Simulation summary

1. NaBa2AgBr6 [R3]: r2SCAN+D3(BJ)-ATM (remark: doubtful: it includes the strain energy of another functional's geometry) ΔE_f -2.08 eV atom⁻¹
2. Ag1 Cu1 O2 [Pmna]: HSE06 (remark: doubtful: it includes the strain energy of another functional's geometry) ΔE_f -0.13 eV atom⁻¹
3. Ti4 Zn1 [I4/mmm]: r2SCAN+D3(BJ)-ATM ΔE_f -0.08 eV atom⁻¹
4. ScGa2AlN4 [I-4]: GGA-PBEsol ΔE_f -1.05 eV atom⁻¹